Simulation summary

La₅In₃O (I4/mcm) / r2SCAN / absorption of a small sphere in water (400 to 700 nm): 26 μm²/μm³ / absorption of a small sphere in water (700 to 1350 nm): 6.2 μm²/μm³
NiPdGe₂ (Pmc2₁) / r2SCAN / absorption of a small sphere in water (400 to 700 nm): 14 μm²/μm³ / absorption of a small sphere in water (700 to 1350 nm): 5.4 μm²/μm³
ZrCuSi₂ (P4/nmm) / r2SCAN / absorption of a small sphere in water (400 to 700 nm): 13 μm²/μm³ / absorption of a small sphere in water (700 to 1350 nm): 4.8 μm²/μm³
TiV₃Mo₄ (P4/mmm) / r2SCAN / absorption of a small sphere in water (400 to 700 nm): 11 μm²/μm³ / absorption of a small sphere in water (700 to 1350 nm): 4.2 μm²/μm³
CoPTe (Pmn21) / r2SCAN / absorption of a small sphere in water (400 to 700 nm): 7.2 μm²/μm³ / absorption of a small sphere in water (700 to 1350 nm): 1.4 μm²/μm³
LuTc4Ge2 (Cmmm) / r2SCAN / absorption of a small sphere in water (400 to 700 nm): 6.9 μm²/μm³ / absorption of a small sphere in water (700 to 1350 nm): 4.7 μm²/μm³
AgNiSe2 (R-3m) / r2SCAN / absorption of a small sphere in water (400 to 700 nm): 26 μm²/μm³ / absorption of a small sphere in water (700 to 1350 nm): 7.7 μm²/μm³
PtAgAuZn (P4mm) / r2SCAN / absorption of a small sphere in water (400 to 700 nm): 24 μm²/μm³ / absorption of a small sphere in water (700 to 1350 nm): 3.3 μm²/μm³
Pd₃CuGa₄ (R3) / r2SCAN / absorption of a small sphere in water (400 to 700 nm): 13 μm²/μm³ / absorption of a small sphere in water (700 to 1350 nm): 4.4 μm²/μm³
SrScAu2 (P4/mmm) / r2SCAN / absorption of a small sphere in water (400 to 700 nm): 24 μm²/μm³ / absorption of a small sphere in water (700 to 1350 nm): 8.6 μm²/μm³
Eu (Cmme) / r2SCAN / absorption of a small sphere in water (400 to 700 nm): 36 μm²/μm³ / absorption of a small sphere in water (700 to 1350 nm): 6.7 μm²/μm³
Y₂AgAl (Pmma) / r2SCAN / absorption of a small sphere in water (400 to 700 nm): 17 μm²/μm³ / absorption of a small sphere in water (700 to 1350 nm): 5.6 μm²/μm³
YbNiH₃ (Pm3̄m) / r2SCAN / absorption of a small sphere in water (400 to 700 nm): 19 μm²/μm³ / absorption of a small sphere in water (700 to 1350 nm): 22 μm²/μm³
IrZn₂Si (P6₃/mmc) / r2SCAN / absorption of a small sphere in water (400 to 700 nm): 12 μm²/μm³ / absorption of a small sphere in water (700 to 1350 nm): 6.9 μm²/μm³
Fe2CuGe2 (Pmma) / r2SCAN / absorption of a small sphere in water (400 to 700 nm): 11 μm²/μm³ / absorption of a small sphere in water (700 to 1350 nm): 4.2 μm²/μm³
BaLaAu₂ (P2₁/m) / r2SCAN / absorption of a small sphere in water (400 to 700 nm): 31 μm²/μm³ / absorption of a small sphere in water (700 to 1350 nm): 6.5 μm²/μm³
LaRhGe₂ (Cmcm) / r2SCAN / absorption of a small sphere in water (400 to 700 nm): 19 μm²/μm³ / absorption of a small sphere in water (700 to 1350 nm): 7.6 μm²/μm³
orthorhombic NiSi (Pnma) / r2SCAN / absorption of a small sphere in water (400 to 700 nm): 14 μm²/μm³ / absorption of a small sphere in water (700 to 1350 nm): 7.5 μm²/μm³
La₃RhAl₃Si₂ (P6̄2m) / r2SCAN / absorption of a small sphere in water (400 to 700 nm): 11 μm²/μm³ / absorption of a small sphere in water (700 to 1350 nm): 3.6 μm²/μm³
Pt₂InSe₃ (P3̄m1) / r2SCAN / absorption of a small sphere in water (400 to 700 nm): 14 μm²/μm³ / absorption of a small sphere in water (700 to 1350 nm): 6.9 μm²/μm³
Ca₂Pd₄GaSn₃ (P4̄m2) / r2SCAN / absorption of a small sphere in water (400 to 700 nm): 38 μm²/μm³ / absorption of a small sphere in water (700 to 1350 nm): 4.3 μm²/μm³
AlTa4Se8 (F-43m) / r2SCAN / absorption of a small sphere in water (400 to 700 nm): 7.9 μm²/μm³ / absorption of a small sphere in water (700 to 1350 nm): 3.0 μm²/μm³
PrSi2 (I41/amd) / r2SCAN / absorption of a small sphere in water (400 to 700 nm): 17 μm²/μm³ / absorption of a small sphere in water (700 to 1350 nm): 4.9 μm²/μm³
Pd2GeSi (P21/m) / r2SCAN / absorption of a small sphere in water (400 to 700 nm): 14 μm²/μm³ / absorption of a small sphere in water (700 to 1350 nm): 6.8 μm²/μm³
La₄GaSbN (Cmcm) / r2SCAN+rVV10 / absorption of a small sphere in water (400 to 700 nm): 20 μm²/μm³ / absorption of a small sphere in water (700 to 1350 nm): 8.0 μm²/μm³
EuGaAl₃ (I4mm) / r2SCAN / absorption of a small sphere in water (400 to 700 nm): 10 μm²/μm³ / absorption of a small sphere in water (700 to 1350 nm): 4.9 μm²/μm³
Sc₄Ni₂RuIn (R3̄m) / r2SCAN / absorption of a small sphere in water (400 to 700 nm): 15 μm²/μm³ / absorption of a small sphere in water (700 to 1350 nm): 9.5 μm²/μm³
Ti₅Ga₄ (P6₃/mcm) / r2SCAN / absorption of a small sphere in water (400 to 700 nm): 16 μm²/μm³ / absorption of a small sphere in water (700 to 1350 nm): 5.3 μm²/μm³
Sc₄Pd₇Ga₆ (Im3̄m) / r2SCAN / absorption of a small sphere in water (400 to 700 nm): 21 μm²/μm³ / absorption of a small sphere in water (700 to 1350 nm): 4.4 μm²/μm³
Pd₃GaSn (P2₁/m) / r2SCAN / absorption of a small sphere in water (400 to 700 nm): 21 μm²/μm³ / absorption of a small sphere in water (700 to 1350 nm): 4.9 μm²/μm³
ScPd₂Ge (Cmcm) / r2SCAN / absorption of a small sphere in water (400 to 700 nm): 15 μm²/μm³ / absorption of a small sphere in water (700 to 1350 nm): 5.9 μm²/μm³
Cu6AuZn (P-6m2) / r2SCAN / absorption of a small sphere in water (400 to 700 nm): 23 μm²/μm³ / absorption of a small sphere in water (700 to 1350 nm): 2.5 μm²/μm³